tetragonal Li2PbMgO4 in No. 119 by DFT-r2SCAN → formation energy -1.92 eV per atom
orthorhombic ordered Sc0.5In0.5N in No. 33 by DFT-HSE06 → calculated least direct gap 3.35 eV, calculated band gap with spin-orbit coupling 3.06 eV
tetragonal Ta4W in No. 87 by DFT-PBEsol → volume 17.2 Å³ per atom
Pd5B in P21/c, (021) surface by DFT-r2SCAN → work function 4.57 eV
Y6OsO12 in R-3 by r²SCAN with the gap of HSE06, with independent particles → film's extinction coefficient k at 193 nm 0.13, film's refractive index n at 193 nm 2.17
monoclinic Na2CuFeO4 in No. 10 by r²SCAN+U → shear modulus 61 GPa, Young's modulus 150 GPa
cubic Tb2MnSe4 in No. 227 by DFT-HSE06 → highest vibration at Γ, without the longitudinal shift, in HSE06 200 cm⁻¹, strength of the strongest infrared line in HSE06 953 km/mol per formula unit, strength per volume of all the infrared lines in HSE06 9.06 km/mol per Å³, share of the strongest infrared line in the strength of all, in HSE06 53 %
monoclinic Y5Re2O12 in No. 12 by DFT-r2SCAN → formation energy -3.18 eV per atom